Li2MgZnF6 (R3); r2SCAN; density-of-states mass of conduction electrons 0.62 m0; electron effective density of states (Nc) at 300 K 1.2e+19 per cm³; splitting between the lowest and second-lowest conduction bands 4.85 eV; hole eff. mass 16 m0; m_h* (DOS) 20 m0; hole effective density of states (Nv) at 300 K 2.2e+21 per cm³
tetragonal VPt9Sn2 (P4/mmm); r2SCAN; orbital-resolved DOS at E_F for V 3d (eV⁻¹ per V atom) 0.68; orbital-resolved DOS at E_F for Pt 5d (eV⁻¹ per Pt atom) 0.46; orbital-resolved DOS at E_F for Sn 5s (eV⁻¹ per Sn atom) 0.006; orbital-resolved DOS at E_F for Sn 5p (eV⁻¹ per Sn atom) 0.11
hexagonal Hf2Co3Ga (P63/mmc); r2SCAN; unscreened free-carrier plasma energy ħω_p 1.97 eV; unscreened plasma energy (minimum over polarisation directions) 1.52 eV; position of the lowest plasmon resonance 18.42 eV; opaque-surface solar absorptance α_sol 39 %; visible transmittance T_vis at a film thickness of 10 nm 17 %; energy width ΔE of the hyperbolic window 0.00 eV
monoclinic Rb4PuF10 (C2/m); r2SCAN+U; shortest F–F distance 2.00 Å; shortest Pu–F distance 2.17 Å; shortest Rb–F distance 2.73 Å